Calculated properties

DFT (r2SCAN) predicts that B2 RuV (-3% biaxial strain in the (111) plane, other dimensions held) has an average nearest-neighbor distance ⟨d$_{NN}$⟩ of 2.517 Å, a smallest first-neighbour distance of vanadium of 2.517 Å and a maximum distance from V to its first-shell neighbors of 2.586 Å.